compound & symmetry & case & method & remark & result \\
\hline
Li2AgSn & Fm-3m, #225 & neutral lithium on the tin site, supercell of 32 atoms & PBEsol+D3(BJ) & - & electronic DOS in a window of about ±0.4 eV centered on the Fermi energy 0.320 states/eV per atom \\
MgAlSi4 & P2/m, #10 & - & WC & doubtful & electronic DOS in a window of about ±0.4 eV centered on the Fermi energy 0.242 states/eV per atom; energy relative to the composition-weighted average of MgSi2 and AlSi2 in their R-3m forms 11.01 meV atom⁻¹ \\
Na6TlBi & R-3m, #166 & neutral vacant sodium site (next to 1 Bi, 10 Na and 3 Tl), supercell of 32 atoms & DFT (LDA) & - & electronic DOS in a window of about ±0.4 eV centered on the Fermi energy 0.414 states/eV per atom \\
ZnSiAsBi & R3m, #160 & tin substituting for arsenic, 1 out of 7 & DFT-PBE & - & electronic DOS in a window of about ±0.4 eV centered on the Fermi energy 0.162 states/eV per atom \\
Cu2OSe & P-4m2, #115 & hydrogen substituting for oxygen, 25% H-doped, at a (001) biaxial strain of -1.6% (ordered structure's axes) & DFT-PBE & - & electronic DOS in a window of about ±0.4 eV centered on the Fermi energy 0.423 states/eV per atom \\
Hf2CN & P4/mmm, #123 & sulfur substituting for nitrogen, with 25% sulfur & DFT-r2SCAN & - & electronic DOS in a window of about ±0.4 eV centered on the Fermi energy 0.233 states/eV per atom \\
Hf3NbC4 & R-3m, #166 & neutral vacant hafnium site (site 2 of 2), supercell of 32 atoms & r2SCAN+rVV10 & - & electronic DOS in a window of about ±0.4 eV centered on the Fermi energy 0.270 states/eV per atom \\
CaF2-type NiSi2 & - & - & DFT-PBEsol & doubtful & electronic DOS in a window of about ±0.4 eV centered on the Fermi energy 0.263 states/eV per atom \\
C54 TiSi2 & Fddd, #70 & molybdenum substituting for titanium, 1 out of 12 & optB88-vdW & - & electronic DOS in a window of about ±0.4 eV centered on the Fermi energy 0.336 states/eV per atom \\
Ta5NbN6 & Pmm2, #25 & neutral niobium on the tantalum site (site 1 of 3), supercell of 24 atoms & rev-vdW-DF2 & - & electronic DOS in a window of about ±0.4 eV centered on the Fermi energy 0.090 states/eV per atom \\
NbMoSe4 & P-6m2, #187 & neutral vacant molybdenum site, supercell of 24 atoms & DFT (LDA) & - & electronic DOS in a window of about ±0.4 eV centered on the Fermi energy 0.750 states/eV per atom \\
CoAgAl4 & R-3m, #166 & gallium substituting for cobalt, 1 out of 4 & DFT-r2SCAN & - & electronic DOS in a window of about ±0.4 eV centered on the Fermi energy 0.424 states/eV per atom \\
FeAl2B6 & R-3m & - & revTPSS & - & electronic DOS in a window of about ±0.4 eV centered on the Fermi energy 0.180 states/eV per atom; spin polarisation in the vicinity of the Fermi level 45.98 %; maximum local spin moment 1.823 Bohr magnetons \\
Sc7Cl10 & C2/m, #12 & - & DFT-r2SCAN & - & electronic DOS in a window of about ±0.4 eV centered on the Fermi energy 0.475 states/eV per atom \\
HfPtSe2Te2 & P3m1, #156 & bismuth substituting for tellurium (next to 3 Pt), 1 out of 8 & rVV10 & - & electronic DOS in a window of about ±0.4 eV centered on the Fermi energy 0.364 states/eV per atom \\
Mo3Al5 & Pmmm, #47 & - & LDA (VWN) & - & electronic DOS in a window of about ±0.4 eV centered on the Fermi energy 0.636 states/eV per atom \\